Calculated properties

Crystal, Symmetry, Method, Remark, Mixing energy relative to HgBa2CuO4 and HgBa2CoO4 in the P4/mmm structure [meV/atom]
tetragonal Hg2Ba4CoCuO8, "I4/mmm, No. 139", WC, doubtful: it includes the strain energy of another functional's geometry, 7.190